Simulation summary

InGaZnO<sub>4</sub>:Si (R3m) at a doping concentration of 4.9×10²⁰ cm⁻³ (4% of Zn replaced), crystalline, separate Ga and Zn layers, periodic dopants (q = 0, site sym. m), undoped r2SCAN cell, w/o SOC / LAK on r²SCAN geometries (remark: not checked against measurements) / band velocity at the Fermi surface normalized to the undoped band's (corrected for the dopant array's band folding) 0.99 / spectral weight of the unfolded band at the Fermi surface 96 % / proportion of the band's wavefunction weight on Si sites at E = E<sub>F</sub> 0.2 % / projected weight of the undoped band on the atom to be replaced, at the Fermi surface 0.3 %
heavily hafnium-doped GaN (P63mc, 2.78% of the gallium replaced, 1.2×10²¹ dopant atoms/cm³), periodic dopants in charge state q = 0, undoped lattice parameters from r2SCAN, w/o SOC / TASK on r²SCAN geometries (remark: not checked against measurements) / band velocity at the Fermi surface normalized to the undoped band's (corrected for the dopant array's band folding) 0.99 / spectral weight of the unfolded band at the Fermi surface 97 % / proportion of the band's wavefunction weight on Hf sites at E = E<sub>F</sub> 1.3 % / projected weight of the undoped band on the atom to be replaced, at the Fermi surface 1.0 %
phosphorus-doped R3m InGaZnO<sub>4</sub> with a dopant concentration of 1.4×10²¹ cm⁻³ (11.1% of the zinc sites), crystalline, separate Ga and Zn layers, periodic dopants (q = 0, site sym. m), undoped r2SCAN cell, w/o SOC / DFT-r2SCAN (remark: not checked against measurements; the host is distorted throughout the cell; another form is close in energy, and other methods may prefer it) / band velocity at the Fermi surface normalized to the undoped band's (corrected for the dopant array's band folding) 0.90 / spectral weight of the unfolded band at the Fermi surface 87 % / proportion of the band's wavefunction weight on P sites at E = E<sub>F</sub> 1.8 % / projected weight of the undoped band on the atom to be replaced, at the Fermi surface 0.8 %
InAlP2 (P-4m2) with Mg on 3.12% of the Al sites (3.4×10²⁰ cm⁻³), ordered alloy, periodic array of neutral dopants, at the undoped r2SCAN lattice, no spin-orbit coupling / DFT-r2SCAN (remark: not checked against measurements) / band velocity at the Fermi surface normalized to the undoped band's (corrected for the dopant array's band folding) 0.97 / spectral weight of the unfolded band at the Fermi surface 90 % / proportion of the band's wavefunction weight on Mg sites at E = E<sub>F</sub> 0.3 % / projected weight of the undoped band on the atom to be replaced, at the Fermi surface 0.2 %
HfS2 (P-3m1) with As on 1.04% of the S sites (3.1×10²⁰ cm⁻³), bulk layered crystal, periodic array of neutral dopants, at the undoped r2SCAN+rVV10 lattice, no spin-orbit coupling / r²SCAN on r²SCAN+rVV10 geometries (remark: not checked against measurements) / band velocity relative to the undoped band's, corrected for the dopant array's band folding, valence band, at the level one hole per dopant would reach 0.92 / retained spectral weight of the unfolded valence band at the energy corresponding to one hole per dopant 76 % / As-projected weight of the valence band at the energy reached by one hole per dopant 6.6 % / original-atom share of the valence band before doping at the one-hole-per-dopant level 1.0 %
As-doped InP (F-43m, 6.25% of P sites substituted, 1.2×10²¹ cm⁻³), periodic impurity array (q = 0), undoped r2SCAN+rVV10 latt. params., w/o SOC / TASK on r²SCAN geometries (remark: not checked against measurements) / CB group velocity divided by that of the pristine host, corrected for supercell folding and taken at the level one electron per impurity atom would reach 1.01 / Bloch spectral weight of the unfolded CB where E<sub>F</sub> would lie if each dopant donated one electron 99 % / fraction of conduction-band weight on arsenic at the level one electron per dopant would fill to 2.4 % / projected weight of the undoped conduction band on the atom to be replaced, at the level one electron per dopant would reach 2.9 %
InSb (F-43m) at a substitutional Al doping level of 4.5×10²⁰ cm⁻³ (In-site dopant fraction x = 3.12%), periodic impurity array (q = 0), undoped r2SCAN+rVV10 latt. params., w/o SOC / LAK on r²SCAN geometries (remark: not checked against measurements) / CB group velocity divided by that of the pristine host, corrected for supercell folding and taken at the level one electron per impurity atom would reach 0.99 / Bloch spectral weight of the unfolded CB where E<sub>F</sub> would lie if each dopant donated one electron 99 % / fraction of conduction-band weight on aluminum at the level one electron per dopant would fill to 1.1 % / projected weight of the undoped conduction band on the atom to be replaced, at the level one electron per dopant would reach 1.6 %
AlSb (F-43m) at a substitutional Si doping level of 5.4×10²⁰ cm⁻³ (Sb-site dopant fraction x = 3.12%), periodic impurity array (q = 0), undoped r2SCAN+rVV10 latt. params., w/o SOC / TASK on r²SCAN geometries (remark: not checked against measurements) / band velocity at the Fermi surface normalized to the undoped band's (corrected for the dopant array's band folding) 0.99 / spectral weight of the unfolded band at the Fermi surface 98 % / proportion of the band's wavefunction weight on Si sites at E = E<sub>F</sub> 2.6 % / projected weight of the undoped band on the atom to be replaced, at the Fermi surface 2.7 %
BP (F-43m) with Te on 3.12% of the P sites (1.3×10²¹ cm⁻³), periodic array of neutral dopants, at the undoped r2SCAN lattice, no spin-orbit coupling / HSE06 on r²SCAN geometries (remark: not checked against measurements) / band velocity at the Fermi surface normalized to the undoped band's (corrected for the dopant array's band folding) 1 / spectral weight of the unfolded band at the Fermi surface 97 % / proportion of the band's wavefunction weight on Te sites at E = E<sub>F</sub> 5.6 % / projected weight of the undoped band on the atom to be replaced, at the Fermi surface 1.9 %
2H-stacked MoSe<sub>2</sub> (P63/mmc) in which carbon substitutes for 2.08% of the selenium atoms (impurity density 6.7×10²⁰ cm⁻³), layered crystal in bulk form, neutral dopant superlattice, r2SCAN+rVV10 cell parameters of the undoped host, SOC excluded / TASK on r²SCAN+rVV10 geometries (remark: not checked against measurements) / band velocity relative to the undoped band's, corrected for the dopant array's band folding, valence band, at the level one hole per dopant would reach 0.73 / retained spectral weight of the unfolded valence band at the energy corresponding to one hole per dopant 86 % / C-projected weight of the valence band at the energy reached by one hole per dopant 0.9 % / original-atom share of the valence band before doping at the one-hole-per-dopant level 0.5 %
InSb (F-43m) with Y on 3.12% of the In sites (4.5×10²⁰ cm⁻³), periodic array of neutral dopants, at the undoped r2SCAN+rVV10 lattice, no spin-orbit coupling / HSE06 on r²SCAN geometries (remark: not checked against measurements) / CB group velocity divided by that of the pristine host, corrected for supercell folding and taken at the level one electron per impurity atom would reach 0.97 / Bloch spectral weight of the unfolded CB where E<sub>F</sub> would lie if each dopant donated one electron 93 % / fraction of conduction-band weight on yttrium at the level one electron per dopant would fill to 1.3 % / projected weight of the undoped conduction band on the atom to be replaced, at the level one electron per dopant would reach 1.7 %
anatase TiO<sub>2</sub> (I41/amd) doped with Si on 6.25% of the Ti sites (1.8×10²¹ cm⁻³), periodic dopants in charge state q = 0, undoped lattice parameters from r2SCAN, w/o SOC / TASK on r²SCAN geometries (remark: not checked against measurements) / CB group velocity divided by that of the pristine host, corrected for supercell folding and taken at the level one electron per impurity atom would reach 0.96 / Bloch spectral weight of the unfolded CB where E<sub>F</sub> would lie if each dopant donated one electron 90 % / fraction of conduction-band weight on silicon at the level one electron per dopant would fill to 0.0 % / projected weight of the undoped conduction band on the atom to be replaced, at the level one electron per dopant would reach 6.0 %